Computed values

A Cd-for-In substitution (site 3 of 4) in Y3ScIn4N8 (Cm, monoclinic) (1 in 8) was studied in HSE06 hybrid DFT, where its substitution energy E_sub equals 1.84 eV. A Co-for-Nb substitution in A15 Nb3Ir (1 in 24) was studied in DFT (PBEsol), where its N(E) within ~0.4 eV of E_F equals 0.814 states/eV per atom.